* orthorhombic Al3PmSrO7 [#35]: DFT-r2SCAN atomic volume 13 Å3/atom
* orthorhombic Ni6Zr5Mg [#71]: DFT-r2SCAN atomic volume 16 Å3/atom
* tetragonal RhTcGdSi2 [#119]: DFT-r2SCAN atomic volume 17 Å3/atom
* Ba3Ca7 [C2/m]: DFT-r2SCAN atomic volume 49 Å3/atom
* monoclinic RhCr2Ag2S6 [#12]: DFT-r2SCAN atomic volume 20 Å3/atom
* tetragonal Bi4Pd3CaBa2 [#115]: r2SCAN+rVV10 atomic volume 28 Å3/atom
* Fr2KYI6 [Fm-3m]: r2SCAN+rVV10 atomic volume 49 Å3/atom
* YCu2F6 [C2/m]: r2SCAN+U atomic volume 14 Å3/atom